First-principles data

amorphous InGaZnO4 (cooled at 3 K/ps), O atom (bonded to 1 In and 2 Ga; 2.77 Å from the defect) at an O vacancy (charge 0; the missing O was bonded to 2 In and 1 Ga; nearest metals Ga at 1.6 Å, In at 1.8 Å, In at 2.4 Å, Ga at 3.3 Å and Zn at 3.4 Å) | HSE06 on r2SCAN geometries (remark: such values missed their lab check; a learned potential made the glass) | ¹⁷O quadrupolar coupling constant C_Q 5.08 MHz
amorphous 2:1:1 indium-gallium-zinc oxide, O atom (bonded to 3 In and 1 Ga at 1.91 to 2.51 Å), quenched sample no. 2, free of defects | HSE06 on r2SCAN geometries (remark: such values missed their lab check; a learned potential made the glass) | ¹⁷O quadrupolar coupling constant C_Q -2.71 MHz
amorphous In-Ga oxide (In:Ga = 3:1), O atom (bonded to 3 In and 1 Ga; 2.71 Å from the defect) at an O vacancy holding two H (charge 0; as two H on metals; the missing O was bonded to 3 In; nearest metals In at 1.9 Å, In at 2.1 Å, In at 2.1 Å, In at 3.7 Å and In at 3.7 Å) | DFT-r2SCAN (remark: such values missed their lab check; a learned potential made the glass) | ¹⁷O quadrupolar coupling constant C_Q 2.56 MHz | asymmetry parameter η of the electric field gradient tensor 0.81
amorphous 1:3:2 indium-gallium-zinc oxide, O atom (bonded to 2 Ga and 2 Zn; 2.76 Å from the defect) at an O vacancy holding one H (charge +1; as H on metal; the missing O was bonded to 1 In and 2 Ga; nearest metals Ga at 1.8 Å, In at 2.1 Å, Ga at 2.8 Å, Ga at 3.2 Å and Ga at 3.2 Å) | LAK on r2SCAN geometries (remark: such values missed their lab check; a learned potential made the glass) | ¹⁷O quadrupolar coupling constant C_Q -2.19 MHz
amorphous 4:2:3 indium-gallium-zinc oxide, O atom (bonded to 2 In and 1 Ga; 2.48 Å from the defect) at interstitial H (charge -1; as H on metal; nearest metals In at 1.8 Å, In at 2.1 Å, Zn at 2.5 Å, Ga at 2.5 Å and Zn at 3.2 Å) | DFT-r2SCAN (remark: such values missed their lab check; a learned potential made the glass; usually not the lowest form at this charge) | ¹⁷O quadrupolar coupling constant C_Q 4.76 MHz | asymmetry parameter η of the electric field gradient tensor 0.34
amorphous In-Ga-Zn oxide (In:Ga:Zn = 5:1:6), O atom (bonded to 3 In and 1 Zn; 3.33 Å from the defect) at an O vacancy (charge 0; the missing O was bonded to 1 In, 1 Ga and 1 Zn; nearest metals Zn at 1.5 Å, Ga at 1.7 Å, In at 2.7 Å, Zn at 3.2 Å and Zn at 3.4 Å) | HSE06 on r2SCAN geometries (remark: such values missed their lab check; a learned potential made the glass; it may ionize in a larger cell) | ¹⁷O quadrupolar coupling constant C_Q 2.10 MHz
amorphous 4:1:1 indium-gallium-zinc oxide, O atom (bonded to 2 In and 1 Ga; 2.92 Å from the defect) at an O vacancy holding one H (charge -1; as H on metal; the missing O was bonded to 3 In and 1 Ga; nearest metals In at 1.6 Å, In at 1.7 Å, In at 2.5 Å, In at 3.3 Å and In at 3.4 Å) | DFT-r2SCAN (remark: such values missed their lab check; a learned potential made the glass; it may ionize in a larger cell; metals trap two of the electrons, and in HSE06 such forms are almost never as stable as charge +1) | ¹⁷O quadrupolar coupling constant C_Q 4.50 MHz | asymmetry parameter η of the electric field gradient tensor 0.58
amorphous In-Ga-Zn oxide (In:Ga:Zn = 2:2:1), O atom (bonded to 1 In, 1 Ga and 1 Zn; to 2 In, 1 Ga and 1 Zn without the defect; 1.56 Å from the defect) at interstitial H (charge +1; as a hydroxyl; nearest metals Zn at 2.4 Å, In at 2.6 Å, In at 2.7 Å, Zn at 2.8 Å and Ga at 2.9 Å) | LAK on r2SCAN geometries (remark: such values missed their lab check; a learned potential made the glass) | ¹⁷O quadrupolar coupling constant C_Q -3.97 MHz
amorphous In-Ga-Zn oxide (In:Ga:Zn = 1:3:6), O atom (bonded to 1 Ga and 2 Zn; 3.23 Å from the defect) at an O vacancy holding one H (charge +1; as H on metal; the missing O was bonded to 2 Ga and 2 Zn; nearest metals Ga at 1.9 Å, Zn at 2.1 Å, Zn at 2.5 Å, Ga at 3.0 Å and Zn at 3.1 Å) | DFT-r2SCAN (remark: such values missed their lab check; a learned potential made the glass) | ¹⁷O quadrupolar coupling constant C_Q 4.95 MHz | asymmetry parameter η of the electric field gradient tensor 0.59
amorphous 3:1:1 indium-gallium-zinc oxide, O atom (bonded to 3 In; 3.52 Å from the defect) at an O vacancy (charge 0; the missing O was bonded to 3 In and 1 Ga; nearest metals In at 2.1 Å, In at 2.1 Å, Ga at 2.2 Å, In at 2.4 Å and In at 2.6 Å) | DFT-r2SCAN (remark: such values missed their lab check; a learned potential made the glass; it may ionize in a larger cell) | ¹⁷O quadrupolar coupling constant C_Q 5.03 MHz | asymmetry parameter η of the electric field gradient tensor 0.17
amorphous Ga-Zn oxide (Ga:Zn = 1:1), O atom (bonded to 3 Ga; to 4 Ga without the defect; 3.62 Å from the defect) at interstitial H (charge -1; as a hydroxyl; nearest metals Ga at 2.3 Å, Zn at 2.5 Å, Zn at 2.8 Å, Zn at 2.9 Å and Zn at 3.0 Å) | DFT-r2SCAN (remark: such values missed their lab check; a learned potential made the glass; metals trap two of the electrons, and in HSE06 such forms are almost never as stable as charge +1; includes a lasting rearrangement of the glass) | ¹⁷O quadrupolar coupling constant C_Q 3.90 MHz | asymmetry parameter η of the electric field gradient tensor 0.89
amorphous In-Ga-Zn oxide (In:Ga:Zn = 3:1:2), O atom (bonded to 2 Ga and 1 Zn at 1.83 to 1.96 Å), defect-free, quenched sample 1 | HSE06 on r2SCAN geometries (remark: such values missed their lab check; a learned potential made the glass) | ¹⁷O quadrupolar coupling constant C_Q 5.53 MHz
amorphous In-Ga oxide (In:Ga = 1:1), O atom (bonded to 1 In and 2 Ga at 1.81 to 2.16 Å) (the higher in coupling of 2 such), defect-free, quenched sample 4 | LAK on r2SCAN geometries (remark: such values missed their lab check; a learned potential made the glass) | ¹⁷O quadrupolar coupling constant C_Q 5.03 MHz
In-Zn-O in the amorphous phase (In:Zn at. ratio 1:1), O atom (bonded to 2 In and 2 Zn; 2.83 Å from the defect) at an O vacancy holding two H (charge 0; as two H on metals; the missing O was bonded to 2 In and 1 Zn; nearest metals Zn at 1.9 Å, In at 2.0 Å, In at 2.1 Å, In at 3.1 Å and In at 3.4 Å) | HSE06 on r2SCAN geometries (remark: such values missed their lab check; a learned potential made the glass; includes a lasting rearrangement of the glass) | ¹⁷O quadrupolar coupling constant C_Q 2.75 MHz